| Compound | Case | Functional | Remark | Result |
|---|---|---|---|---|
| unsupported (-111) nanosheet comprising 5 cationic layers of m-ZrO2 (P21/c) | double-sided HF adsorption, 1 per side per 44 Å² cell | r2SCAN+rVV10 | not checked against measurements | Δd_1,2/d_bulk (cation layers counted from the surface, average of both surfaces) -0.8 %; Δd_2,3/d_bulk (cation layers counted from the surface, average of both surfaces) -0.1 % |
| a free-standing (001) film of 6 cation layers cut from monoclinic (P21/c) HfO2 | with 4 H2O taken up on each face per 26 Å² cell | r2SCAN+rVV10 | not checked against measurements | Δd_1,2/d_bulk (cation layers counted from the surface, average of both surfaces) 0.8 %; Δd_2,3/d_bulk (cation layers counted from the surface, average of both surfaces) 0.0 %; Δd_3,4/d_bulk (cation layers counted from the surface, average of both surfaces) 0.1 % |
| T-phase (P42/nmc) Hf0.5Zr0.5O2 (001) film with 5 layers of metal ions and vacuum on both sides | clean slab, Hf and Zr on alternating planes, indexed to a 3.6 × 3.6 × 5.2 Å bulk cell | r2SCAN+rVV10 | this method missed its lab check | Δd_1,2/d_bulk (cation layers counted from the surface, average of both surfaces) 1.9 %; Δd_2,3/d_bulk (cation layers counted from the surface, average of both surfaces) 1.1 % |
| freestanding (01-12)-oriented α-Ga2O3 (corundum structure, R-3c) film 8 cation layers thick | Miller indices referred to a 5.0 × 5.0 × 13.4 Å cell, 1 HF adsorbed per 27 Å² surface cell on each side | r2SCAN+rVV10 | not checked against measurements | Δd_1,2/d_bulk (cation layers counted from the surface, average of both surfaces) -0.3 %; Δd_2,3/d_bulk (cation layers counted from the surface, average of both surfaces) 0.7 %; Δd_3,4/d_bulk (cation layers counted from the surface, average of both surfaces) -0.3 %; Δd_4,5/d_bulk (cation layers counted from the surface, average of both surfaces) -0.2 % |